Formula  Symmetry  Case  Method  Remark  Result
Au₅CuSn₆  R3̄  -  GGA-PBE  -  D(E) averaged from about 0.4 eV below to about 0.4 eV above E_F 0.351 states/eV per atom
Hf₂TaSe₆  P3̄m1  Cl_{Se} center (site 2 of 3), 1 in 24  GGA-PBE  doubtful: it includes the strain energy of another functional's geometry  substitutional energy -0.7 eV
Hf₂Mo₂CN  Cmmm  (100) surface, 7.0 Å film  GGA-PBEsol  -  calculated bandgap energy 0.0 eV
PtHg2GaPb2  R-3m  Zn substituting for Ga, 1 in 4  r²SCAN  -  D(E) averaged from about 0.4 eV below to about 0.4 eV above E_F 0.352 states/eV per atom
Cd₂ZnTe₃  Cc  -  PET-MAD-S 1.6 (machine-learned potential)  -  V/N 33 Å³ per atom
Hf3MoW2C3N3  P31m  -  GGA-PBEsol  -  V/N 11 Å³ per atom
Ge3Si3N8  Pm  neutral Si-on-N antisite (site 8 of 8), 28-atom cell  LDA  doubtful  net spin magnetisation per cell 0.499 μ_B; maximum atom-resolved spin moment 0.077 μ_B
CdZnO₂  Pmc2₁  (010) surface, 12.0 Å film  SevenNet-0 (machine-learned potential)  -  specific surface energy 0.7 J/m^2